First-principles data

formula & symmetry & method & remark & bulk/shear modulus ratio & longitudinal sound velocity [km s⁻¹] & transverse acoustic velocity [km s⁻¹] & average elastic wave velocity v$_m$ [km s⁻¹] & Debye temperature [K] & κ$_L$,min [W/m-K] \\
\hline
Ta$_3$Zr & Cmmm, No. 65 & r2SCAN meta-GGA & metallic, and in good metals electrons carry most of the heat & 3.39 & 4.03 & 1.85 & 2.09 & 233 & 0.60 \\